compound & space group & method & result \\
\hline
La-Ir-Cu compound La2Ir5Cu5 & No. 47 & r2SCAN meta-GGA & mean Bader charge (La) 1.67 e; mean Bader charge (Ir) -0.71 e; mean Bader charge (Cu) 0.04 e \\
Cs3NaTi2Cl9 & C2/m & r2SCAN+U+rVV10 & mean Bader charge (Cs) 0.87 e; mean Bader charge (Na) 0.88 e; mean Bader charge (Ti) 1.76 e; mean Bader charge (Cl) -0.78 e \\
NiPt2Se6 (nickel platinum selenide) & No. 12 & r2SCAN+rVV10 & mean Bader charge (Ni) 0.52 e; mean Bader charge (Pt) 0.18 e; mean Bader charge (Se) -0.15 e \\
CoIn2SnO6 (cobalt indium tin oxide) & No. 146 & r2SCAN+U & mean Bader charge (Co) 1.42 e; mean Bader charge (In) 1.96 e; mean Bader charge (Sn) 2.52 e; mean Bader charge (O) -1.31 e \\
SrPtF6 (strontium platinum fluoride) & No. 166 & r2SCAN meta-GGA & mean Bader charge (Sr) 1.78 e; mean Bader charge (Pt) 2.02 e; mean Bader charge (F) -0.63 e \\
Sr2SmCu2TaO8 & No. 123 & r2SCAN+U & mean Bader charge (Sr) 1.65 e; mean Bader charge (Sm) 2.18 e; mean Bader charge (Cu) 1.11 e; mean Bader charge (Ta) 3.02 e; mean Bader charge (O) -1.34 e \\
Ba3Pt2ZrO9 (barium platinum zirconium oxide) & No. 194 & r2SCAN meta-GGA & mean Bader charge (Ba) 1.62 e; mean Bader charge (Pt) 1.56 e; mean Bader charge (Zr) 2.61 e; mean Bader charge (O) -1.18 e \\
Y-Ag compound YAg & No. 62 & r2SCAN meta-GGA & mean Bader charge (Y) 1.59 e; mean Bader charge (Ag) -1.59 e \\
Sr-Co-Al compound SrCoAl2 & No. 63 & r2SCAN meta-GGA & mean Bader charge (Sr) 1.30 e; mean Bader charge (Co) -2.92 e; mean Bader charge (Al) 0.81 e \\
Tl2MnBr4Cl & No. 123 & r2SCAN+U+rVV10 & mean Bader charge (Tl) 0.74 e; mean Bader charge (Mn) 1.46 e; mean Bader charge (Br) -0.56 e; mean Bader charge (Cl) -0.69 e \\
CuAl2-type Zr2Rh & - & r2SCAN meta-GGA & mean Bader charge (Zr) 0.99 e; mean Bader charge (Rh) -1.98 e \\
Cu-Ag-Zn compound CuAg8Zn2 & No. 12 & r2SCAN meta-GGA & mean Bader charge (Cu) 0.12 e; mean Bader charge (Ag) -0.09 e; mean Bader charge (Zn) 0.31 e \\
Ca-Ag-Al compound CaAg2Al & No. 62 & r2SCAN meta-GGA & mean Bader charge (Ca) 1.40 e; mean Bader charge (Ag) -1.14 e; mean Bader charge (Al) 0.88 e \\
ordered Ba0.5Ca0.5Mg0.5Zn0.5 & No. 216 & r2SCAN meta-GGA & mean Bader charge (Ba) 0.89 e; mean Bader charge (Ca) 1.23 e; mean Bader charge (Mg) -0.79 e; mean Bader charge (Zn) -1.33 e \\
Y2BiNpO8 (yttrium bismuth neptunium oxide) & No. 65 & r2SCAN meta-GGA & mean Bader charge (Y) 2.28 e; mean Bader charge (Bi) 2.23 e; mean Bader charge (Np) 2.83 e; mean Bader charge (O) -1.20 e \\
Ti-Pt-Al compound TiPtAl & No. 194 & r2SCAN meta-GGA & mean Bader charge (Ti) 1.34 e; mean Bader charge (Pt) -3.09 e; mean Bader charge (Al) 1.75 e \\